First-principles data

compound & space group & theory & remark & energy of mixing from ScIr3B2 and ScCo3B2 in the P6/mmm structure [meV/atom] \\
\hline
ScCoIr$_2$B$_2$ & #66 & PET-OMat-S (machine-learned potential) & doubtful: the cell and its end members may not have kept one structure & -0.079 \\
Sc$_2$Co$_5$IrB$_4$ & #65 & HSE03 & doubtful: the cell and its end members may not have kept one structure & -2.632 \\